{"formula": "Sn2Zr3Se8", "sg": "C2/m", "case": "(110) surface, 6.7 Å film", "xc": "r2SCAN meta-GGA", "E_vac − E_VBM [eV]": 5.4}
{"formula": "ordered Sc0.5Al0.5N", "case": "film with its surfaces parallel to the (001) planes, ~8 Å slab cut parallel to {100} of the cubic parent structure, with Ga occupying the outermost Sc sites", "xc": "optB86b-vdW", "E_vac − E_VBM [eV]": 5.0}